Simulation summary

Experiment gives RuB2 (Pmmn) a density of 7.567 g/cm³ (X-ray). We ran r2SCAN+rVV10 on orthorhombic RuB2 and found that its mass density is 7.61 g/cm3, its formation energy ΔEcp relative to the most competing phases is -14 meV per atom, its atomisation energy per atom is 6.74 eV per atom and its DOS at EF is 0.18 per eV per atom.
When TaTiO4 (C2/m, no. 12) is calculated with r2SCANh, the mass density is 7.29 g/cm3 and the formation energy ΔEcp relative to the most competing phases is 65 meV per atom.
When Zn14Ni9Lu6 (Fm-3m, no. 225) is calculated with r2SCAN, the mass density is 9.61 g/cm3, the formation energy ΔEcp relative to the most competing phases is 23 meV per atom, the atomisation energy per atom is 3.44 eV per atom and the DOS at EF is 0.51 per eV per atom.
We ran r2SCAN+U on VSc2F9 (Cmmm, no. 65) and found that its mass density is 2.52 g/cm3 and its formation energy ΔEcp relative to the most competing phases is 16 meV per atom.
When ZnMgS2 (Pna2_1, no. 33) is calculated with r2SCAN, the mass density is 3.02 g/cm3, the formation energy ΔEcp relative to the most competing phases is 23 meV per atom and the atomisation energy per atom is 3.58 eV per atom.
When AuOCl (R-3, no. 148) is calculated with r2SCAN, the mass density is 7.08 g/cm3, the formation energy ΔEcp relative to the most competing phases is -29 meV per atom and the atomisation energy per atom is 2.81 eV per atom.
We ran r2SCAN+D4 on GeBrCl4 (P1, no. 1) and found that its mass density is 2.65 g/cm3.
We ran rev-vdW-DF2 on CuBr3 (P-1, no. 2) and found that its mass density is 4.81 g/cm3 and its DOS at EF is 0.353 per eV per atom.
We ran r2SCAN on PtLa2BaO5 (P4/mbm, no. 127) and found that its mass density is 8.08 g/cm3, its formation energy ΔEcp relative to the most competing phases is -42 meV per atom and its atomisation energy per atom is 6.21 eV per atom.
When NaKS (Pnma, no. 62) is calculated with r2SCAN, the mass density is 2.09 g/cm3, the formation energy ΔEcp relative to the most competing phases is -27 meV per atom and the atomisation energy per atom is 2.92 eV per atom.
When ReNpUB6 (Pbam, no. 55) is calculated with r2SCAN, the mass density is 12.39 g/cm3, the formation energy ΔEcp relative to the most competing phases is -13 meV per atom, the atomisation energy per atom is 6.67 eV per atom and the DOS at EF is 0.40 per eV per atom.
When Ta3Hf2C4N (I4/mmm, no. 139) is calculated with r2SCAN, the mass density is 13.92 g/cm3, the atomisation energy per atom is 8.14 eV per atom and the DOS at EF is 0.29 per eV per atom.
When Sc2CH2 (P-3m1, no. 164) is calculated with r2SCAN+rVV10, the mass density is 3.22 g/cm3, the formation energy ΔEcp relative to the most competing phases is -35 meV per atom, the atomisation energy per atom is 4.93 eV per atom and the DOS at EF is 0.11 per eV per atom.
When ReTaY2N6 (Pc, no. 7) is calculated with r2SCAN, the mass density is 8.62 g/cm3, the formation energy ΔEcp relative to the most competing phases is 15 meV per atom and the atomisation energy per atom is 6.42 eV per atom.
When Fe2Tl7O2Cl8 (I4/mmm, no. 139) is calculated with PBEsol, the mass density is 6.80 g/cm3 and the DOS at EF is 0.23 per eV per atom.
When Zn0.5Mn0.5Se (alloy, wurtzite, P63mc) is measured, the density is 4.7869 g/cm³ (X-ray density, X-ray diffraction). We ran r2SCAN+rVV10 on MnZnSe2 (Pmc2_1, no. 26) and found that its mass density is 4.91 g/cm3, its formation energy ΔEcp relative to the most competing phases is 22 meV per atom and its atomisation energy per atom is 3.49 eV per atom.